{"compound": "orthorhombic HfPd₅", "space_group": "Cmmm", "method": "MACE-MPA-0 (machine-learned potential)", "frequency of the lowest Γ-point optical mode (negative values denote imaginary frequencies) [cm^-1]": 99.65}
{"compound": "trigonal Pb₂ZnSSe₂", "space_group": "P-3m1", "method": "PET-OMat-S (machine-learned potential)", "frequency of the lowest Γ-point optical mode (negative values denote imaginary frequencies) [cm^-1]": -41.28}
{"compound": "V2In", "space_group": "I4/mmm", "system": "-3% biaxial strain in the (001) plane, other dimensions held", "method": "HSE06", "frequency of the lowest Γ-point optical mode (negative values denote imaginary frequencies) [cm^-1]": 179.7}
{"compound": "eta-Ti₃N₂", "method": "r2SCAN", "frequency of the lowest Γ-point optical mode (negative values denote imaginary frequencies) [cm^-1]": 122.2}
{"compound": "alpha-MgCl2", "space_group": "R-3m", "method": "SevenNet-l3i5+D3(BJ) (machine-learned potential)", "frequency of the lowest Γ-point optical mode (negative values denote imaginary frequencies) [cm^-1]": 153.3}
{"compound": "CsGaH4", "space_group": "F-43m", "method": "PBEsol+D3(BJ)", "frequency of the lowest Γ-point optical mode (negative values denote imaginary frequencies) [cm^-1]": 91.35, "average ε_∞": 2.962, "isotropically averaged refractive index n(λ → ∞)": 1.721, "signed birefringence (n_ε − n_ω)": 0.000}
{"compound": "tetragonal K₅PS", "space_group": "P4/mmm", "method": "SevenNet-l3i5 (machine-learned potential)", "frequency of the lowest Γ-point optical mode (negative values denote imaginary frequencies) [cm^-1]": 58.52}
{"compound": "tetragonal ordered Fe₃Al₀.₅Ga₀.₅Si₂", "space_group": "I4/mmm", "system": "uniaxial strain ε = +3% along [001]", "method": "HSE06", "frequency of the lowest Γ-point optical mode (negative values denote imaginary frequencies) [cm^-1]": 143.8}
{"compound": "monoclinic ordered RbIn₀.₅Al₀.₅S₂", "space_group": "P2/m", "method": "optPBE-vdW", "frequency of the lowest Γ-point optical mode (negative values denote imaginary frequencies) [cm^-1]": 62.87}
{"compound": "tetragonal CdGa₂Se₄", "space_group": "P-42m", "method": "HSE06", "frequency of the lowest Γ-point optical mode (negative values denote imaginary frequencies) [cm^-1]": 61.16}
{"compound": "tetragonal IrNiIn₄", "space_group": "P4/mmm", "system": "at the lattice parameters of IrNiSn₄", "method": "HSE06", "frequency of the lowest Γ-point optical mode (negative values denote imaginary frequencies) [cm^-1]": 83.61}
{"compound": "cubic VNb₃", "space_group": "Fm-3m", "method": "MACE-MPA-0 (machine-learned potential)", "frequency of the lowest Γ-point optical mode (negative values denote imaginary frequencies) [cm^-1]": 133.6}